Simulation summary

| Formula | Space group | System | Method | Calculated bandgap [eV] |
|---|---|---|---|---|
| Ge3Cl8 | #14 | under uniaxial strain of +0.8% in the [010] direction | HSE06@PBE | 2.43 |
| TlInV2O6 | #146 | - | PBE0 | 4.22 |